Formula; Space group; Case; Functional; Remark; Result
the gas-phase dissociation TiCpF⁺ → TiF + Cp⁺; -; -; ωB97M-V//ωB97X-D3(BJ); "not checked against measurements; unsure, as CCSD(T) disagrees"; dissociation energy (T = 0 K) 6.29 eV
reaction Ni(iPr-amd)2(g) + Si2H6(g) → NiSi2(s) + 2 CH3CH(CH3)NC(CH3)NC(CH3)CH3(g) + 4 H2(g); -; iPr-amd: N,N'-diisopropylacetamidinate; r2SCAN+rVV10//rev-vdW-DF2; this method missed its lab check, putting depositions too far uphill; "electronic contribution to the reaction energy -0.51 eV; free energy change of the reaction at 200 °C, 1 bar of each gas -3.52 eV; free energy change of the reaction at 300 °C, 1 bar of each gas -4.06 eV; free energy change of the reaction at 400 °C, 1 bar of each gas -4.60 eV"
a free-standing (100) film of 6 cation layers cut from monoclinic (P21/c) ZrO2; -; in-plane lattice relaxed, with areas as cut, bare; r2SCAN on r2SCAN+rVV10 geometries; not checked against measurements; "surface formation energy (mean of both faces) 1.73 J/m2; relative energy ΔE referenced to monoclinic P21/c bulk 496.8 meV per cation; magnitude of the vacuum-level step across the film 0.00 eV"
thermal ALD of Mo on Mo(110) from Mo(PhMe)2, then CH3CH2I, then H2; -; doses: 10 Pa for 2 s then 100 Pa for 10 s then 100 Pa for 10 s, with 5 s purges; a mean-field microkinetic model on optB88-vdW//rev-vdW-DF2 (worse than guessing on published processes); "this model missed its lab check; the model has no sink for the precursor's carbon, so any that stays limits growth; no growth of Mo, with solid MoC favoured; that may be false, as this functional puts deposition too far uphill"; net number of Mo atoms deposited per unit area per cycle at 200 °C 0.00 atoms/nm²
fcc Ir(111) / ~10 Å melt-quenched TiN / fcc Ir(111) junction; -; the lowest in energy of 3 small samples, listed from the bottom up, close-packed rows parallel, the two leads aligned; LAK + Landauer transport; "the same calculation in r2SCAN missed its lab check on sharp joins of pure metals; a learned potential made the glass; the film is partly ordered"; "resistance–area product (RA) 5.54 fΩ m²; ⟨R⟩, average electron reflection probability 91.2 %; Landauer conductance per unit area 0.1646 ×10¹⁵ S/m²"
rutile TiO2; P42/mnm; Sc on Ti's site; DD-RSH-CAM; -; "nearest-neighbor Sc-O distance (charge state +1) 1.97 Å; distance of the Sc atom from the lattice site, charge +1 0.29 Å; nearest-neighbor Sc-O distance (charge state -1) 2.07 Å; distance of the Sc atom from the lattice site, charge -1 0.00 Å"
C2/m β-Ga2O3 as a free-standing (001) film of 8 cation layers; -; indexed on a 12.2 × 3.0 × 5.8 Å cell, bare; LDA on r2SCAN+rVV10 geometries; not checked against measurements; "surface formation energy (mean of both faces) 1.70 J/m2; energy relative to the bulk β (C2/m) phase 247.0 meV per cation; magnitude of the vacuum-level step across the film 0.00 eV"
clean (001) facet of m-HfO2; -; "etch step *HfBr2 + HBr(g) → *HfBr2-Br + H (on 1 O) (HBr splitting its H-Br bond; once the site has reacted with 2 HBr), 1.06 nm² cell"; r2SCAN+rVV10; "not checked against measurements; other bonds change too; the product isn't quite the equation's; the surface is metastable, as it has a lower form"; reaction energy ΔEr from the isolated reactants to the product -1.42 eV
addition of one C2H4NO2⁻ ligand to [Co(C2H4NO2)(H2O)4]⁺ in water to form neutral [Co(C2H4NO2)2(H2O)2] with loss of 2 H2O; -; ligand, in any protonation state: glycinate; PBE0-D3(BJ)/SMD//B3LYP-D4 with no outer waters; "the same calculation in ωB97M-V/SMD missed its lab check; the method's mean absolute error on like measurements is 8.8 log units"; log stability constant (log₁₀ K) at 25 °C 10.1
decomposition of chemisorbed or physisorbed TiF4 to surface-bound TiF3 and F on N/Ti-terminated TiN(100); -; -; r2SCAN+rVV10//rev-vdW-DF2; the same calculation in rev-vdW-DF2 missed its lab check; "activation energy (Ea) relative to the adsorbed reactant state 2.15 eV; TS energy vs. gas-phase reactant -1.52 eV"
one Ta atom filling a single Si vacancy 4.4 Å beneath the Co/Si-terminated (100) facet of CoSi; -; -; r2SCAN+rVV10 on rescaled rev-vdW-DF2 geometries; "the same calculation in rev-vdW-DF2 missed its lab check on pure metals; the slab may have a lower magnetic state; the clean slab may be magnetic"; reaction energy ΔE for host + Ta(s) → Ta-substituted host + Si(s) 1.48 eV
β-Si3N4(0001) termination carrying 6.0 NH2 + 6.0 NH per nm²; -; "surface N atom (bonded to 2 Si, and to Si of the adsorbate; 1.3 Å below the adsorbate-free surface's top heavy atom) beside the adsorbed product of the step N-H* + N-SiCl3* → (N)2SiCl2* + HCl (earlier: SiCl4 binds at N-H and loses Cl as HCl), coverage 0.67 per nm²"; r2SCAN on r2SCAN+rVV10 geometries; the product may have lower forms; "ground-state q_Bader(N) -2.29 e; Bader charge of N with the core hole (hole charge included) -1.72 e"
H interstitial in amorphous Ga-Zn-O (Ga:Zn = 5:1); -; -; r2SCAN + transition-state theory; "a learned potential made the glass; the activation energy is too high, to judge by measurements"; standard deviation across samples of the Arrhenius activation energy of defect diffusion, charge state +1, 100 to 400 °C 0.27 eV
BPSG with an atomic ratio B:P:Si = 3:2:14 (modeled as Si28B6P4O75); -; reaction Si-O + HF → Si-F + H-O of one molecule with one Si-O bond, at one 1.62 Å bond picked as typical, with the attacked Si bonded to 4 O, and the leaving O to 2 Si at an angle of 143° to the bond; rev-vdW-DF2 on r2SCAN+rVV10 geometries; "not checked against measurements; the glass is a bond-switching model"; E(pre-reaction complex) − E(empty glass) − E(free molecule) -0.17 eV
interstitial Zn atom in amorphous SiOC with 9% C and no H; -; charge +1, mean over cells' lowest sites; DFT (r2SCAN); the glass is a bond-switching model; "Bader charge on the Zn atom 0.90 e; spin moment of the whole cell (N↑ − N↓) 1 μ_B"
Si(110), with one H on each top Si atom; -; reaction Si-H* + Si2H6 → Si-SiH3* + SiH4, 1.25 nm² cell; rev-vdW-DF2//r2SCAN+rVV10; r2SCAN+rVV10 missed its lab check on barriers; "ETS − EIS, with the adsorbed state as initial state (IS) 2.32 eV; energy of the transition state with respect to the separated reactants 2.07 eV"